compound, system, functional, remark, ¹²⁵Te isotropic hyperfine coupling constant A_iso [MHz], anisotropic ¹²⁵Te hyperfine constant b (A∥ = a + 2b) [MHz]
diamond cubic silicon, "Te_{Si}–Bi_{Si}, charge 0, spin 1/2, about C3v symmetry, nucleus: Te with 3 Si at 2.57 to 2.58 Å and 1 Bi at 3.21 Å, part of the defect, 2.57 Å from the atom with the most spin", r2SCAN on HSE06 geometries, probably depends on the cell's size; the isotropic part lacks core polarization; in a test radical the isotropic part was over 25% off the all-electron value, -1868, -55.8